First-principles data

hybrid DFT (HSE06) gives orthorhombic SnSi2Ge3 (space group No. 44) (-1.2% biaxial strain in the (001) plane) a calculated band gap of 0.80 eV.
WC predicts that trigonal CdMg2Sb2 (cadmium magnesium antimonide) (space group No. 164) has a calculated band gap of 0.00 eV.
PW91 predicts that orthorhombic Mo2GeSi3 (space group No. 38) has a calculated band gap of 0.00 eV.
DFT (PBE) predicts that tetragonal GdNi2Ge2 (gadolinium nickel germanide) (space group No. 139) has a calculated band gap of 0.00 eV.
In experiments on unstrained ZnO (hexagonal), the band gap is 3.3 eV (4 K, direct). GW (G0W0@LDA) gives rock-salt zinc oxide (space group No. 225) (+2% biaxial strain in the (111) plane) a calculated band gap of 2.08 eV.
DFT (PBE) gives tetragonal CsRbPdHgI6 (space group No. 119) a calculated band gap of 0.96 eV.
When unstrained MnPd (P4/mmm) is measured, the band gap is 0 eV (metallic, no gap). LDA (VWN) predicts that B2 MnPd (space group No. 221) (-2% uniaxial strain along [001]) has a calculated band gap of 0.00 eV.
BLYP+D3(BJ) predicts that orthorhombic Mg2Pb3S4Se (space group No. 44) (+2.25% shear strain between [001] and [100]) has a calculated band gap of 1.02 eV.